Formula; Space group; Functional; Result
samarium rhodium silicide SmRh2Si2; I4/mmm; r2SCAN; "Rh–Si nearest-neighbor distance 2.39 Å; Sm–Si nearest-neighbor distance 3.13 Å"
intermetallic CaFe4Sn6; I-42m; r2SCAN; "shortest Fe–Fe bond length 2.46 Å; Fe–Sn nearest-neighbor distance 2.60 Å; Ca–Sn nearest-neighbor distance 3.30 Å"
strontium palladium gold germanide Sr2Pd6AuGe; C2/m; r2SCAN; "Pd–Ge nearest-neighbor distance 2.43 Å; Pd–Au nearest-neighbor distance 2.70 Å; Sr–Pd nearest-neighbor distance 3.14 Å"
intermetallic Mg6Ni2Rh; Immm; r2SCAN; "shortest Ni–Ni bond length 2.27 Å; Mg–Ni nearest-neighbor distance 2.54 Å; Mg–Rh nearest-neighbor distance 2.70 Å"
intermetallic LaGa2Al3; C2/m; r2SCAN; "shortest Ga–Ga bond length 2.43 Å; Ga–Al nearest-neighbor distance 2.57 Å; La–Ga nearest-neighbor distance 3.14 Å"
Zn3Pt2RhZrY2; Amm2; r2SCAN; "Rh–Zn nearest-neighbor distance 2.58 Å; Zr–Rh nearest-neighbor distance 2.61 Å; Pt–Zn nearest-neighbor distance 2.66 Å; Y–Pt nearest-neighbor distance 2.94 Å"
V3O4F2; P-1; r2SCAN+U; "V–O nearest-neighbor distance 1.73 Å; V–F nearest-neighbor distance 2.04 Å"
intermetallic Sc14ZrNb; Amm2; r2SCAN; "Sc–Nb nearest-neighbor distance 2.90 Å; Sc–Zr nearest-neighbor distance 3.11 Å; shortest Sc–Sc bond length 3.13 Å"